Computed values

## HfNb17C15 (space group Cm)
r²SCAN+rVV10+SOC results
density of electronic states g(E) within roughly 0.4 eV on either side of the Fermi level: 0.321 states/eV per atom

## RuSn3Pb5 (space group Amm2)
vdW-DF2 results
density of electronic states g(E) within roughly 0.4 eV on either side of the Fermi level: 0.723 states/eV per atom

## ordered Hf0.5Zr0.5RuCo4 (space group P-4m2)
r²SCAN results
density of electronic states g(E) within roughly 0.4 eV on either side of the Fermi level: 0.988 states/eV per atom
near-E_F spin polarization: -55.03 %
maximum spin magnetic moment on a single atom: 1.777 μB
ΔH_mix relative to ZrRuCo4 (F-43m) and HfRuCo4 (F-43m): 0.235 meV/atom

## Mg7TiH16 (space group Fm-3m), neutral Ti interstitial, 24 atoms per supercell
r²SCAN results
density of electronic states g(E) within roughly 0.4 eV on either side of the Fermi level: 0.129 states/eV per atom
total spin moment per cell: 1.272 μB
maximum spin magnetic moment on a single atom: 0.440 μB

## VPd2NiGe2 (space group P-4m2), neutral Pd antisite on the vanadium site, 24 atoms per supercell
PBEsol results
density of electronic states g(E) within roughly 0.4 eV on either side of the Fermi level: 0.835 states/eV per atom
near-E_F spin polarization: -3.97 %
total spin moment per cell: 0.188 μB
maximum spin magnetic moment on a single atom: 0.797 μB

## Mn3Ge (space group P63/mmc), In dopant on a Ge site, dopant: In, 25%
PBEsol results
density of electronic states g(E) within roughly 0.4 eV on either side of the Fermi level: 1.273 states/eV per atom
near-E_F spin polarization: 39.83 %
total spin moment per cell: 16.86 μB
maximum spin magnetic moment on a single atom: 1.474 μB

## Hf2RhAu3 (space group P4mm), Sc substituting for Hf (next to 6 Au and 4 Rh), 1 in 8
LDA results
density of electronic states g(E) within roughly 0.4 eV on either side of the Fermi level: 0.459 states/eV per atom

## RuPt2Ni2Al5 (space group P4mm)
HSE06 results
density of electronic states g(E) within roughly 0.4 eV on either side of the Fermi level: 0.266 states/eV per atom

## Mg4PdAg2 (space group R-3m), neutral Mg vacancy (7-fold site), 28 atoms per supercell
HISS results
density of electronic states g(E) within roughly 0.4 eV on either side of the Fermi level: 0.305 states/eV per atom

## PdSn6Bi2 (space group P31m)
LDA results
density of electronic states g(E) within roughly 0.4 eV on either side of the Fermi level: 0.449 states/eV per atom

## Pt2CuZn (space group P4/mmm), Pd substituting for Cu, 1 in 8
r²SCAN results
density of electronic states g(E) within roughly 0.4 eV on either side of the Fermi level: 0.549 states/eV per atom

## RuCu2Al6 (space group P-3m1)
r²SCAN results
density of electronic states g(E) within roughly 0.4 eV on either side of the Fermi level: 0.372 states/eV per atom